Calculated properties

amorphous ternary oxide containing indium and zinc in a mole ratio of 1 to 2, 24 In atoms, pristine structure from quench run 7
functional: r²SCAN
remark: not checked against measurements; a learned potential made the glass
initial-state contribution to the indium 1s binding-energy shift, averaged over the 8 atoms bonded to 5 O and referenced to the average of all indium atoms: 0.18 eV
initial-state contribution to the indium 1s binding-energy shift, averaged over the 16 atoms bonded to 6 O and referenced to the average of all indium atoms: -0.09 eV